First-principles data

According to WC, rhombohedral Al4C3 (R-3m, rhombohedral) (+3% biaxial strain in the (0001) plane) (remark: doubtful) has a me* of 0.32 m_e.
According to PBEsol+D3(BJ), Janus SnSSe (P3m1, trigonal) has a me* of 0.26 m_e.
According to LDA (VWN), Hf2SrBaO6 (Fm-3m, cubic) has a me* of 0.46 m_e.
At the PBE+D3(BJ) level, YLiF2I2 (R3m, rhombohedral) shows a me* of 2.83 m_e.
According to LDA, In3ScO6 (R3, rhombohedral) (-2% uniaxial strain along [11-20]) has a me* of 0.28 m_e.
According to PBEsol, AlGa3As4 (Pm, monoclinic) (+1% biaxial strain in the (001) plane) has a me* of 0.04 m_e.
According to PBE+D3, BiSb3S6 (Cm, monoclinic) has a me* of 0.20 m_e.
At the r2SCAN level, cubic TaNaO3 (Pm-3m, cubic) (+3% biaxial strain in the (001) plane, other dimensions held) (remark: doubtful) shows a me* of 0.44 m_e.
At the r2SCAN level, In3Sc2YN6 (Imm2, orthorhombic) shows a me* of 0.32 m_e.
At the PBE level, Hf3Si3N8 (P-6) (on the lattice of Ge3Si3N8) shows a me* of 0.45 m_e.
According to PBE+D3(BJ), GeSiS4 (P-4m2, tetragonal) has a me* of 0.42 m_e.
At the revPBE level, Ba4Hf2ZrTiO12 (I4mm) shows a me* of 0.77 m_e.